First-principles data

## HfZrGe$_2$O$_8$ (space group Pm, no. 6)
MACE-MPA-0 (machine-learned potential) results
E$_f$: -2.58 eV/atom